Computed values

bare, unpassivated (-111) surface of the monoclinic polymorph of HfO2, Cl atom (bonded to 2 Hf of the surface) of reacted Si2Cl6 (split into Cl4Si2 (on Hf and O) and 2 × Cl (on Hf)), coverage 0.76 per nm² | r2SCAN on r2SCAN+rVV10 geometries (remark: other products may be lower) | ground-state q_Bader(Cl) -0.70 e | Cl Bader charge (core-hole state, incl. hole charge) 0.02 e | adsorbate Bader electron gain in the core-hole state (overstates charge transfer) 0.22
clean Al(111) surface, Cl atom (bonded to Al, and to Al of the surface; one of 2 alike) of intact adsorbed AlCl3, coverage 0.91 per nm² | r2SCAN on r2SCAN+rVV10 geometries | ground-state q_Bader(Cl) -0.87 e | Cl Bader charge (core-hole state, incl. hole charge) -0.15 e | adsorbate Bader electron gain in the core-hole state (overstates charge transfer) 0.58
clean Cu(111) surface, Cl atom (bonded to Zr, and to Cu of the surface; one of 4 alike) of intact adsorbed ZrCl4, coverage 1.14 per nm² | r2SCAN on r2SCAN+rVV10 geometries | ground-state q_Bader(Cl) -0.63 e | Cl Bader charge (core-hole state, incl. hole charge) -0.03 e | adsorbate Bader electron gain in the core-hole state (overstates charge transfer) 0.62
hydrogen-passivated Si(100)-2×1 surface with a single H on every dimer atom, Cl atom (in Cl2HSi; bonded to Si; one of 2 alike) of the adsorbed product of the step Si-H* + SiHCl3 → Si-SiHCl2* + HCl, coverage 0.85 per nm² | r2SCAN on r2SCAN+rVV10 geometries (remark: the product may have lower forms) | ground-state q_Bader(Cl) -0.75 e | Cl Bader charge (core-hole state, incl. hole charge) 0.01 e | adsorbate Bader electron gain in the core-hole state (overstates charge transfer) 0.40
α-Al2O3 (space group R-3c), Cl on O's site next to interstitial H, charge +2, atom: Cl with 3 Al at 2.13 to 2.23 Å and 6 O at 2.64 to 2.71 Å, part of the defect | DFT (r2SCAN) | Cl Bader charge q (ground state) -0.86 e
Al3Sc (space group Pm-3m), Cl_i defect, another low site, Cl next to 3 Al and 1 Sc, 1.67 Å from the nearest ideal Al site | DFT (r2SCAN) | Cl Bader charge -1.39 e | QTAIM atomic basin volume of Cl 19.6 Å³
Ir(111), with a quarter layer of O in fcc hollows (2×2), Cl atom (in Cl2Si; bonded to Si, and to Ir of the surface) of reacted SiHCl3 (split into Cl2Si (on Ir and O), H (on O) and Cl (on Ir)), coverage 0.98 per nm² | r2SCAN on r2SCAN+rVV10 geometries (remark: other products may be lower) | ground-state q_Bader(Cl) -0.61 e | Cl Bader charge (core-hole state, incl. hole charge) -0.05 e | adsorbate Bader electron gain in the core-hole state (overstates charge transfer) 0.68
Si-terminated bare CoSi2(111) surface (outermost trilayer Si-Co-Si), Cl atom (bonded to Si of the surface; one of 2 alike) of reacted WCl5 (split into Cl2W (on Co and Si), 2 × Cl (on Si) and Cl (on Co and Si)), coverage 0.91 per nm² | r2SCAN on r2SCAN+rVV10 geometries (remark: other products may be lower) | ground-state q_Bader(Cl) -0.72 e | Cl Bader charge (core-hole state, incl. hole charge) -0.06 e | adsorbate Bader electron gain in the core-hole state (overstates charge transfer) 0.47